Computed values

compound; space group; system; method; result
AlSi7O5N7; P1; -; HSE06; calculated band gap 6.2 eV
Rb2MoSe4; P21/m; -; r2SCAN, of the electrons alone, at long wavelengths; "optical anisotropy Δn 0.184; refractive index n 2.198"
BiI2Cl; C2/m; -; r2SCAN; E_form -0.7 eV atom⁻¹
Hf3O; P6_3/mmc; -; r2SCAN; total magnetic moment per atom 0.0 μB/atom
LiMo3Te3I; P-1; no spin; r2SCAN+D4; cell volume per atom 24 Å³/atom
MgBeGeSe4; I-4; -; r2SCAN+rVV10; cell volume per atom 24 Å³/atom
Ca6GeN2Se; Cmmm; -; r2SCAN; "effective hole mass m_h* along the direction of largest mass 0.86 mₑ; hole density-of-states effective mass 0.42 mₑ; splitting between the top two valence bands at the VBM 0.10 eV; closest approach in energy of the top valence band to the next lower band around the VBM 0.03 eV"
Ni2BaK2P2; C2/m; -; r2SCAN+rVV10; calculated band gap 0.0 eV